Task: estimate the r²SCAN+D4 result for BiSb2Te3 [P-3m1, no. 164].
Answer: V/N 34 Å³/atom

Task: estimate the r²SCAN+D4 result for Ac3N2 [R-3m].
Answer: V/N 25 Å³/atom

Q: What does r²SCAN+rVV10 give for Ag8ClCu16Sb8Te32 [Cm, no. 8] (non-spin-polarized)?
A: The V/N is 29 Å³/atom.

Q: What does HSE06+D3 give for ordered Zr0.5Ti0.5S3 [Pm, no. 6]?
A: The V/N is 19 Å³/atom.

Task: estimate the r²SCAN+rVV10 result for thortveitite-type Sc2Ge2O7 [C2/m].
Answer: V/N 12 Å³/atom

Task: estimate the r²SCAN+rVV10 result for the platinum molybdenum selenide PtMo7Se16 [P1, no. 1].
Answer: V/N 21 Å³/atom

Q: What does r²SCAN+rVV10 give for La3AuCl3 [I4132]?
A: The V/N is 31 Å³/atom.

Task: estimate the r²SCAN result for the barium aluminum hydride BaAlH5 [Pmn21, no. 31].
Answer: V/N 14 Å³/atom

Q: What does r²SCAN+rVV10 give for Ca2Ga3Ge [P3m1]?
A: The V/N is 22 Å³/atom.

Q: What does r²SCAN give for Li3Ni4Ge2 [P-3m1]?
A: The V/N is 11 Å³/atom.

Q: What does r²SCAN+rVV10 give for the gadolinium bismuth selenide GdBiSe3 [R3m, no. 160]?
A: The V/N is 29 Å³/atom.

Task: estimate the r²SCAN+rVV10 result for SbSc6Se5 [C2/m, no. 12].
Answer: V/N 21 Å³/atom

Q: What does r²SCAN give for Ca3Mg intermetallic [P4/mmm, no. 123]?
A: The V/N is 37 Å³/atom.

Task: estimate the r²SCAN result for O2Sc2Te [I4/mmm, no. 139].
Answer: V/N 16 Å³/atom

Task: estimate the r²SCAN result for LaMg9Pd3 intermetallic [C2/m, no. 12].
Answer: V/N 20 Å³/atom

Q: What does r²SCAN give for Fe3Pd13 intermetallic [Amm2, no. 38]?
A: The V/N is 15 Å³/atom.